LDA predicts that α-Sr2CrO4 in I4/mmm has a net magnetic moment μ of 0.3 μB/atom.